Calculated properties

Crystal  Symmetry  Theory  Formation energy from the elements [eV atom⁻¹]  experiment
YIn(BO3)2  R-3  HSE06 hybrid DFT  -2.69  -
Rb2Fe2TiMo6O24  P-1  r2SCAN+U  -2.08  -
Zr2AlSi  Amm2  r2SCAN meta-GGA  -0.78  -
CoAl6Ge2  P-62m  OFR2  -0.15  -
Zr6CN3  R3  vdW-DF-cx  -1.39  -
Ba2CoTeO6  C2/m  HSE06 hybrid DFT  -2.04  -
TaBe2  Fd-3m  r2SCAN-L  -0.21  -
Cd3ZnSe4  P-43m  r2SCAN+rVV10  -0.74  -
Zn2GeSiAs4  I-4  r2SCAN meta-GGA  -0.25  -
Ag2ZnBr2Cl2  Pmn2_1  r2SCAN+rVV10  -0.81  -
antifluorite sodium monoxide  -  r2SCAN+U  -1.41  formation enthalpy -414.22 kJ/mol (298.15 K)
Mn3Nb6O11  P-3m1  r2SCAN meta-GGA  -2.37  -